Calculated properties

α-In2Se3 monolayer, at -1% biaxial strain, in a form with sixfold metals and the middle anion centred (AbCaB), on the polar form's lattice; r2SCAN meta-GGA (remark: not checked against measurements); E − E_polar 111.47 meV per 5-atom cell
an α-In2Se3-type monolayer of In2S3, at -1% biaxial strain, in a form that is polar, but stacked as AbBaC, on the polar form's lattice; r2SCAN+rVV10 (remark: not checked against measurements); E − E_polar 5.95 meV per 5-atom cell
monolayer Ga2Se3 in the α-In2Se3 structure, in a form with sixfold metals and the middle anion moved along a lattice vector, on its own relaxed lattice; r2SCAN meta-GGA (remark: not checked against measurements); E − E_polar 4.65 meV per 5-atom cell
monolayer Ga2S3 in the α-In2Se3 structure, in a form that is polar, but stacked as AbBaC, on the polar form's lattice; r2SCAN+rVV10 (remark: not checked against measurements); E − E_polar 5.51 meV per 5-atom cell